First-principles data

crystal; symmetry; method; result
Co4Ni3Ag; P2/m; EAM (force field); "shear modulus (Hill average) 54.81 GPa; Young's modulus (Hill average) 146.6 GPa; Poisson's ratio (Hill average) 0.338; longitudinal speed of sound in a polycrystal 4.978 km/s; transverse speed of sound in a polycrystal 2.465 km/s; elastic Debye temperature 360.2 K"
hexagonal ordered Si0.5Ge0.5; P63mc; DFT (PBEsol); "shear modulus (Hill average) 57.03 GPa; Young's modulus (Hill average) 138.6 GPa; elastic constant C11 163.9 GPa; elastic constant C12 46.46 GPa; elastic constant C13 32.58 GPa"
orthorhombic In3GaAs3Sb; Amm2; SOGGA11; "shear modulus (Hill average) 18.47 GPa; Young's modulus (Hill average) 49.78 GPa; Poisson's ratio (Hill average) 0.347; Vickers hardness (empirical estimate) 2.789 GPa; longitudinal speed of sound in a polycrystal 3.807 km/s; transverse speed of sound in a polycrystal 1.840 km/s"
monoclinic InGa3P2Sb2; Cc; PET-OMat-S (machine-learned potential); "shear modulus (Hill average) 30.05 GPa; Young's modulus (Hill average) 75.59 GPa; highest zone-centre vibration of the computed cell 311.4 cm⁻¹; energy relative to the Cmm2 order 5.627 meV/atom; Poisson's ratio (Hill average) 0.258; Vickers hardness (empirical estimate) 4.538 GPa"